HISS predicts that F on O's site next to interstitial H in HfZrO4 in Pc (on the O site with 1 Hf + 2 Zr neighbours at a mean 2.11 Å, net spin 1 μB at charge +1 and 0 μB at charge 0, in a metastable form at charge +1) (remark: one charge is never the lowest (negative U); such values missed their lab check) has an emission width at 0 K (electron capture at charge +1) of 0.65 eV.

DD-r2SCAN gives the B(Ge)–V(Ge) complex in diamond-cubic Ge in Fd-3m (spin state with total moment 0 μB for defect charge -1 and 1 μB for defect charge -2) (remark: the spin is unsure; the pair isn't bound at some charges; depends on the cell's size; such values missed their lab check) an emission width at 0 K (electron capture at charge -1) of 0.06 eV and an emission width at 0 K (hole capture at charge -2) of 0.04 eV.